Computed values

HSE06 ΔSCF on r2SCAN+rVV10 geometries predicts that an O atom (bonded to C, and to Hf of the surface; O-C 1.27 Å, O-surface Hf 2.26 Å) of intact adsorbed Co(CO)3(NO) on hydroxylated m-HfO<sub>2</sub>(-111) with terminal and bridging OH coverages of 2.3 and 2.3 nm⁻² (areal coverage of 0.76 per square nanometer) (remark: its lab check passed, but had no case like this; a bond of the surface opens) has a binding energy E<sub>b</sub> of the oxygen 1s level with respect to the vacuum level of the surface without adsorbates (calibrated to one measured line) of 536.62 eV and an oxygen 1s core-electron binding energy shift (ΔCEBE) from the same level in the substrate of 1.43 eV.
HSE06 ΔSCF on r2SCAN+rVV10 geometries gives an O atom (in C6H14AlO2; bonded to C and Al; accepting an H bond from O; one of 2 alike) of the adsorbed product of the step O-H* + Al(OiPr)3 → O-Al(OiPr)2* + iPrOH on hydroxylated α-Al<sub>2</sub>O<sub>3</sub> (0001) facet with bridge-bonded OH at a surface concentration of 15.3/nm² (areal coverage of 0.73 per square nanometer) (remark: its lab check passed, but had no case like this; the product may have lower forms) a binding energy E<sub>b</sub> of the oxygen 1s level with respect to the vacuum level of the surface without adsorbates (calibrated to one measured line) of 534.69 eV and an oxygen 1s core-electron binding energy shift (ΔCEBE) from the same level in the substrate of 0.54 eV.
r2SCAN ΔSCF on r2SCAN+rVV10 geometries predicts that a surface O atom (bonded to H and 2 Ga; level with the adsorbate-free surface's top heavy atom) beside reacted H2 (split into H (on Ga) and H (on O)) on bare β-Ga2O3(010) (coverage 0.73 per nm²) (remark: its lab check passed, but had no case like this; the surface is metastable, as it has a lower form; other products may be lower) has a binding energy E<sub>b</sub> of the oxygen 1s level with respect to the vacuum level of the surface without adsorbates (calibrated to one measured line) of 538.33 eV, an oxygen 1s core-electron binding energy shift (ΔCEBE) from the same level in the substrate of 1.99 eV, an initial-state contribution to the substrate-referenced oxygen 1s binding-energy shift of 1.26 eV and an O 1s final-state shift vs. the substrate line of 0.73 eV.
r2SCAN ΔSCF on r2SCAN+rVV10 geometries gives a surface O atom (bonded to 3 Zr, and to Ti of the adsorbate; 1.1 Å below the adsorbate-free surface's top heavy atom) beside reacted Ti(OiPr)4 (split into C9H21O3Ti (on O and Zr) and C3H7O (on Zr)) on clean monoclinic ZrO<sub>2</sub>(-111) surface (areal coverage of 0.56 per square nanometer) (remark: its lab check passed, but had no case like this; other products may be lower) a binding energy E<sub>b</sub> of the oxygen 1s level with respect to the vacuum level of the surface without adsorbates (calibrated to one measured line) of 535.18 eV, an oxygen 1s core-electron binding energy shift (ΔCEBE) from the same level in the substrate of 0.03 eV, an initial-state contribution to the substrate-referenced oxygen 1s binding-energy shift of -0.05 eV and an O 1s final-state shift vs. the substrate line of 0.08 eV.
PBEsol ΔSCF on r2SCAN+rVV10 geometries gives a surface O atom (bonded to H and Zn, and to Zn of the adsorbate; 0.6 Å above the adsorbate-free surface's top heavy atom) beside the adsorbed product of the step O-ZnEt* + N2O → O-Zn(OEt)* + N2 (earlier: ZnEt2 binds at O-H and loses Et as C2H6) on hydroxylated wurtzite ZnO(0001) surface with 5.6 OH per nm² in bridge sites (areal coverage of 0.92 per square nanometer) (remark: its lab check passed, but had no case like this; the slab has an unscreened polarization field; the slab's own field lowers the top's lines by roughly 0.2 eV against the substrate's; the product may have lower forms) a binding energy E<sub>b</sub> of the oxygen 1s level with respect to the vacuum level of the surface without adsorbates (calibrated to one measured line) of 534.86 eV and an oxygen 1s core-electron binding energy shift (ΔCEBE) from the same level in the substrate of 1.33 eV.
HSE06 ΔSCF on r2SCAN+rVV10 geometries predicts that an O atom (in ClOP; bonded to P; accepting 2 H bonds from O) of the adsorbed product of the step O-H* + O-POCl2* → (O)2POCl* + HCl (earlier: POCl3 binds at O-H and loses Cl as HCl) on a-SiO<sub>2</sub> functionalized with OH at 4.1 groups/nm² (areal coverage of 0.69 per square nanometer) (remark: its lab check passed, but had no case like this; one small patch, and a learned potential made the glass; the surface is metastable, as it has a lower form; the product may have lower forms) has a binding energy E<sub>b</sub> of the oxygen 1s level with respect to the vacuum level of the surface without adsorbates (calibrated to one measured line) of 537.69 eV and an oxygen 1s core-electron binding energy shift (ΔCEBE) from the same level in the substrate of -0.48 eV.
r2SCAN ΔSCF on r2SCAN+rVV10 geometries gives an O atom (bonded to C, and to Ti of the surface) of intact adsorbed acetylacetone (enol) on fluorinated anatase TiO<sub>2</sub>(101), with 5.2 terminal F and 5.2 bridging F per nm² (areal coverage of 0.86 per square nanometer) (remark: its lab check passed, but had no case like this; a bond of the surface opens) a binding energy E<sub>b</sub> of the oxygen 1s level with respect to the vacuum level of the surface without adsorbates (calibrated to one measured line) of 538.57 eV, an oxygen 1s core-electron binding energy shift (ΔCEBE) from the same level in the substrate of 1.23 eV, an initial-state contribution to the substrate-referenced oxygen 1s binding-energy shift of 0.14 eV and an O 1s final-state shift vs. the substrate line of 1.09 eV.
r2SCAN ΔSCF on r2SCAN+rVV10 geometries gives an O atom (bonded to H and C, and to In of the surface) of intact adsorbed iPrOH on pristine InP(110) (areal coverage of 0.68 per square nanometer) (remark: its lab check passed, but had no case like this) a binding energy E<sub>b</sub> of the oxygen 1s level with respect to the vacuum level of the surface without adsorbates (calibrated to one measured line) of 537.84 eV.
PBEsol ΔSCF on r2SCAN+rVV10 geometries predicts that an O atom (in C4H10AlO; bonded to C and Al; accepting an H bond from N) of the adsorbed product of the step N-H* + AlMe2(OiPr) → N-AlMe(OiPr)* + CH4 on TiN(111), with a full layer of NH in the places of the next N (coverage 1.08 per nm²) (remark: its lab check passed, but had no case like this; an idealized termination; the product may have lower forms; the hole is probably overscreened in this small cell) has an E<sub>B</sub>(O 1s) (E<sub>F</sub> = 0, calibrated to one experimental line) of 531.59 eV.
r2SCAN ΔSCF on r2SCAN+rVV10 geometries predicts that a surface O atom (bonded to Ta; accepting an H bond from N; 0.4 Å below the adsorbate-free surface's top heavy atom) beside reacted SiMe3(NMe2) (turned into C5H16NSi (with H from the slab, with no bond to the surface)) on a-Ta<sub>2</sub>O<sub>5</sub> functionalized with OH at 4.7 groups/nm² (areal coverage of 0.79 per square nanometer) (remark: its lab check passed, but had no case like this; one small patch, and a learned potential made the glass; the surface is metastable, as it has a lower form; other products may be lower) has a binding energy E<sub>b</sub> of the oxygen 1s level with respect to the vacuum level of the surface without adsorbates (calibrated to one measured line) of 534.87 eV, an oxygen 1s core-electron binding energy shift (ΔCEBE) from the same level in the substrate of -0.37 eV, an initial-state contribution to the substrate-referenced oxygen 1s binding-energy shift of -0.46 eV and an O 1s final-state shift vs. the substrate line of 0.09 eV.
LAK ΔSCF on r2SCAN geometries predicts that an O atom (bonded to 2 Al at 1.72 to 1.86 Å and 1 La at 2.29 Å; bonded to the added La; 3.5 Å into the amorphous Al2O3 from the electrode's outer plane) at La on Al's site (2.4 Å into the amorphous Al2O3 from the electrode's outer plane) in a stack of Mo(110)/a-Al<sub>2</sub>O<sub>3</sub>/Mo(110) (+6.2 O/nm²) (remark: atoms' shifts narrowly missed their lab check; one small model of the interface; the stack has a lower, rebuilt form; the oxide's binding energies are probably too high) has an O 1s core-electron binding energy (CEBE) from the Fermi level, with one-line calibration to experiment of 530.71 eV.
PBEsol ΔSCF on r2SCAN+rVV10 geometries predicts that a surface O atom (bonded to Ge, and to Zn of the adsorbate; level with the adsorbate-free surface's top heavy atom) beside the adsorbed product of the step O-H* + ZnEt2 → O-ZnEt* + C2H6 on (2×1)-reconstructed Ge(100) surface with one Ge–OH and one Ge–H per dimer, all Ge–OH on the same side of the row (areal coverage of 0.78 per square nanometer) (remark: its lab check passed, but had no case like this; the product may have lower forms) has a binding energy E<sub>b</sub> of the oxygen 1s level with respect to the vacuum level of the surface without adsorbates (calibrated to one measured line) of 534.43 eV.
HSE06 ΔSCF on r2SCAN+rVV10 geometries predicts that an O atom (bonded to C, and to In of the surface) of intact adsorbed acetic acid on bare bixbyite In2O3(111) (coverage 0.56 per nm²) (remark: at best metastable, as a reacted form is lower) has a binding energy E<sub>b</sub> of the oxygen 1s level with respect to the vacuum level of the surface without adsorbates (calibrated to one measured line) of 535.11 eV and an oxygen 1s core-electron binding energy shift (ΔCEBE) from the same level in the substrate of 0.21 eV.
r2SCAN ΔSCF on r2SCAN+rVV10 geometries gives a surface O atom (bonded to Ir, and to Si of the adsorbate; 0.8 Å above the adsorbate-free surface's top heavy atom) beside intact adsorbed SiCl2 on Ir(111) with a quarter monolayer of O adsorbed at fcc hollows in a (2×2) pattern (areal coverage of 0.98 per square nanometer) (remark: its lab check passed, but had no case like this; a bond of the surface opens) an E<sub>B</sub>(O 1s) (E<sub>F</sub> = 0, calibrated to one experimental line) of 529.13 eV.
RPBE ΔSCF on r2SCAN+rVV10 geometries predicts that an O atom (bonded to 3 Cu of the surface) of the adsorbed product of the step OH* → O* + H* (earlier: OH is adsorbed alone) on adsorbate-free Cu(111) (areal coverage of 1.14 per square nanometer) (remark: the product may have lower forms) has an E<sub>B</sub>(O 1s) (E<sub>F</sub> = 0, calibrated to one experimental line) of 528.79 eV.
RPBE ΔSCF on r2SCAN+rVV10 geometries predicts that an O atom (in C3NiO3; bonded to C; O-C 1.16 Å; one of 2 alike) of the adsorbed product of the step Ni(CO)4 → Ni(CO)3* + CO* on adsorbate-free Pt(111) (areal coverage of 0.94 per square nanometer) (remark: its lab check passed, but had no case like this; the program warned about the relaxation's electronic state; the product may have lower forms) has an E<sub>B</sub>(O 1s) (E<sub>F</sub> = 0, calibrated to one experimental line) of 531.39 eV.
r2SCAN ΔSCF on r2SCAN+rVV10 geometries predicts that a surface O atom (bonded to H and Sn, and to In of the adsorbate; donating an H bond to O; 0.1 Å above the adsorbate-free surface's top heavy atom) beside the adsorbed product of the step O-H* + InMe3 → O-InMe2* + CH4 on hydroxylated rutile SnO2(110), with 4.7 terminal OH and 4.7 bridging OH per nm² (coverage 0.78 per nm²) (remark: its lab check passed, but had no case like this; the product may have lower forms) has a binding energy E<sub>b</sub> of the oxygen 1s level with respect to the vacuum level of the surface without adsorbates (calibrated to one measured line) of 537.10 eV, an oxygen 1s core-electron binding energy shift (ΔCEBE) from the same level in the substrate of 1.10 eV, an initial-state contribution to the substrate-referenced oxygen 1s binding-energy shift of 0.19 eV and an O 1s final-state shift vs. the substrate line of 0.91 eV.
PBEsol ΔSCF on r2SCAN geometries gives an O atom (bonded to 1 Si at 1.60 Å and 1 Ti at 1.85 Å with an angle of 140°; bonded to the added Ti; 3.4 Å into the amorphous SiO2 from the electrode's outer plane) at Ti on Si's site (2.6 Å into the amorphous SiO2 from the electrode's outer plane) in a stack of Ru(0001)/a-SiO<sub>2</sub>/Ru(0001) (+1.1 O/nm²) (remark: atoms' shifts narrowly missed their lab check; one small model of the interface; the oxide's binding energies are probably too high) an O 1s core-electron binding energy (CEBE) from the Fermi level, with one-line calibration to experiment of 530.84 eV.
PBEsol ΔSCF on r2SCAN+rVV10 geometries predicts that an O atom (bonded to C; one of 2 alike) of intact adsorbed CoCp(CO)2 on bare GaAs(110) (coverage 0.74 per nm²) (remark: its lab check passed, but had no case like this; less sure, as electrons probably drifted into a level that the hole pulls down) has a binding energy E<sub>b</sub> of the oxygen 1s level with respect to the vacuum level of the surface without adsorbates (calibrated to one measured line) of 538.62 eV.
PBEsol ΔSCF on r2SCAN+rVV10 geometries gives an O atom (bonded to C and Ti, and to Si of the surface; one of 3 alike) of intact adsorbed Ti(OMe)4 on bare (010) surface of NiSi (space group Pnma, b < a and b < c) (areal coverage of 0.89 per square nanometer) (remark: its lab check passed, but had no case like this; the thin slab distorts; the surface is metastable, as it has a lower form; partly dissociated, with a bond stretched by over 18%) an E<sub>B</sub>(O 1s) (E<sub>F</sub> = 0, calibrated to one experimental line) of 532.85 eV.
PBEsol ΔSCF on r2SCAN+rVV10 geometries predicts that an O atom (in C6O5W; bonded to C, and to Ga of the surface; O-C 1.27 Å, O-surface Ga 2.03 Å) of reacted W(CO)6 (split into C6O5W (on Ga and N) and O (on Ga)) on bare GaN(10-10) (coverage 1.01 per nm²) (remark: its lab check passed, but had no case like this; other products may be lower) has a binding energy E<sub>b</sub> of the oxygen 1s level with respect to the vacuum level of the surface without adsorbates (calibrated to one measured line) of 536.80 eV.
r2SCAN ΔSCF on r2SCAN+rVV10 geometries gives a surface O atom (bonded to H and Si, and to Al of the adsorbate; donating an H bond to O; level with the adsorbate-free surface's top heavy atom) beside intact adsorbed Al(NMe2)3 on Si(100)-(2×1), with one OH and one H on each dimer, and every OH on the same side of the row (coverage 0.85 per nm²) (remark: its lab check passed, but had no case like this; the surface is metastable, as it has a lower form; at best metastable, as a reacted form is lower) a binding energy E<sub>b</sub> of the oxygen 1s level with respect to the vacuum level of the surface without adsorbates (calibrated to one measured line) of 537.52 eV.
r2SCAN ΔSCF on r2SCAN+rVV10 geometries predicts that an O atom (bonded to 3 Ta of the surface) of reacted NO (split into N (on Ta) and O (on Ta)) on adsorbate-free Ta(110) (areal coverage of 0.81 per square nanometer) (remark: other products may be lower) has an E<sub>B</sub>(O 1s) (E<sub>F</sub> = 0, calibrated to one experimental line) of 530.59 eV.
r2SCAN ΔSCF on r2SCAN+rVV10 geometries gives a surface O atom (bonded to W of the adsorbate; accepting an H bond from O; 1.6 Å above the adsorbate-free surface's top heavy atom) beside reacted WF6 (turned into F6OW (with O from the slab, on Al)) on (OH + H)/AlN(10-10) (one Al-OH bond per top Al, one N-H bond per top N) (areal coverage of 1.08 per square nanometer) (remark: its lab check passed, but had no case like this; the surface is metastable, as it has a lower form; other products may be lower) a binding energy E<sub>b</sub> of the oxygen 1s level with respect to the vacuum level of the surface without adsorbates (calibrated to one measured line) of 536.70 eV.